* Zn5S3Te2 (space group I-4m2): PBE electron effective mass m* 0.12 m₀
* ordered In0.2Ga0.8P (space group Imm2), uniaxially strained by +4.5% along [100], zero transverse strain: WC electron effective mass m* 0.06 m₀
* β-quartz GeO2: PBEsol electron effective mass m* 0.39 m₀
* Al1 B1 N2 (space group R3m), biaxially strained by -2% in the (0001) plane: r²SCAN electron effective mass m* 0.43 m₀
* Ge5 P6 Si1 (space group Cm): PBE+D3(BJ) (remark: doubtful: the gap is so narrow that the bands may be inverted) electron effective mass m* 0.28 m₀
* Fe1 In1 O3 (space group R-3): PBE (remark: doubtful) electron effective mass m* 2.48 m₀
* Br4 Ge1 Sr4 (space group P-43m): r²SCAN electron effective mass m* 0.17 m₀
* Cd1 P2 Ti1 (space group R3m): PBEsol electron effective mass m* 1.16 m₀
* C2 Si1 Ti1 (space group R3m): PBE electron effective mass m* 0.81 m₀
* Br4 F2 Mg3 (space group I4/mmm), biaxially strained by -1.2% in the (001) plane: PBEsol electron effective mass m* 0.39 m₀
* ScGe2SbS5 (space group P3m1): GLLB-SC electron effective mass m* 0.75 m₀
* Cd3 Pb1 S2 Se2 (space group Cm): PBEsol electron effective mass m* 0.29 m₀
* Cd1 S1 Se1 Zn1 (space group Pmm2), uniaxially strained by +3.6% along [010]: PBE electron effective mass m* 0.11 m₀
* Pb3ZrTi2O9 (space group Pmm2), +1% biaxial strain in the (010) plane: GLLB-SC (remark: doubtful) electron effective mass m* 1.58 m₀
* Ga1 O6 Tl1 Y2 (space group R3): r²SCAN electron effective mass m* 0.39 m₀
* Al1 In2 O6 Y1 (space group P3m1), under 9 GPa pressure: r²SCAN electron effective mass m* 0.31 m₀
* ordered Hf0.25Ti0.75O2 (space group Cmmm), biaxially strained by +1.5% in the (100) plane: PBEsol electron effective mass m* 1.02 m₀
* delta-GaSe (space group P63mc), uniaxially strained by +0.5% along [11-20]: r2SCAN+D3(BJ) electron effective mass m* 0.14 m₀; vs observed: unstrained GaSe (phase not stated): electron mass = 1.6 m_e (along c)
* Cs1 K5 S6 (space group Amm2): r²SCAN electron effective mass m* 0.54 m₀
* ordered Ga1.5Al0.5O3 (space group Cm): PBEsol electron effective mass m* 0.27 m₀
* Ge1 Mg2 O6 Sn1 (space group R3): revPBE+D3(BJ) electron effective mass m* 0.30 m₀
* ScGe2SbTe5 (space group P3m1): PBEsol electron effective mass m* 0.42 m₀
* Cl6 Cs1 Pt1 Rb1 (space group F-43m): r²SCAN electron effective mass m* 0.82 m₀
* Al4 Ga3 In1 N8 (space group Cm), uniaxially strained by +0.5% along [001]: PBEsol electron effective mass m* 0.23 m₀
* ordered Cd0.5Mg0.5Se (space group P3m1): optB88-vdW electron effective mass m* 0.13 m₀
* Hf1 O6 Si1 Zr1 (space group P2): PBEsol electron effective mass m* 0.61 m₀
* Sr2HfGeO6 (space group Fm-3m): PBEsol electron effective mass m* 0.37 m₀
* Hf1 O4 Si1 (space group F-43m), +2% biaxial strain parallel to (111), zero out-of-plane strain: PBE electron effective mass m* 0.65 m₀
* ordered Cd0.75Zn0.25S (space group P3m1): LDA electron effective mass m* 0.13 m₀
* Al2 N7 Sc5 (space group C2/m): PBEsol (remark: doubtful: the gap is so narrow that the bands may be inverted) electron effective mass m* 0.27 m₀
* Sc2SeTe2, sheet: optB88-vdW electron effective mass m* 0.56 m₀
* Cd2 O6 Sn1 Ti1 (space group R3), +2% biaxial strain parallel to (0001), zero out-of-plane strain: r²SCAN electron effective mass m* 0.34 m₀